DFT results

crystal & symmetry & system & functional & remark & result \\
\hline
orthorhombic perovskite PbZrO3 & Pbam, no. 55 & Co interstitial & DFT (r2SCAN) & a lower state may be missing & number of unpaired electrons per defect of charge -3 0.0; local magnetic moment on the Co atom in charge state +5, within its PAW sphere 1.52 μB; local magnetic moment on the Co atom in charge state +3, within its PAW sphere 1.66 μB; local magnetic moment on the Co atom in charge state +2, within its PAW sphere 0.86 μB; local magnetic moment on the Co atom in charge state +1, within its PAW sphere 1.81 μB; local magnetic moment on the Co atom in charge state 0, within its PAW sphere 1.18 μB \\
Al4Sb3As & P-43m & Co on Al's site, an ordered alloy & r2SCAN+rVV10 & - & number of unpaired electrons per defect of charge 0 2; number of unpaired electrons per defect of charge -1 3; local magnetic moment on the Co atom in charge state 0, within its PAW sphere 1.96 μB; local magnetic moment on the Co atom in charge state -1, within its PAW sphere 2.23 μB \\